Task: estimate the r²SCAN+rVV10 result for Nb5Te4 (#87).
Answer: net magnetic moment 0.00 μB per atom

Task: estimate the r2SCAN result for the (11-21) surface of Nb2AlB6 (P6/mmm).
Answer: surface energy 1.84 J/m²

Q: What does HSE06 give for Sr7CoRh8Te8O48 (#1)?
A: The density is 5.45 g/cm³ and the energy above competing phases is 5 meV/atom.

Task: estimate the HSE06 result for Lu16V15O60(AsO4) (#119).
Answer: calculated band gap with spin-orbit coupling 4.54 eV

Q: What does r2SCAN give for Cr23C6-type Fe23B6 (Fm-3m)?
A: The bulk modulus is 191 GPa.

Task: estimate the r2SCAN result for a LiCu7P8N16(103) slab (#82) (remark: may be polar).
Answer: surface energy 1.73 J/m²

Q: What does r²SCAN+U give for Mg7SnGe8O24 (R3) (no spin)?
A: The formation energy is -2.27 eV per atom.

Task: estimate the r2SCAN result for Fe2MoO4 (#74).
Answer: volume 11.1 Å³ per atom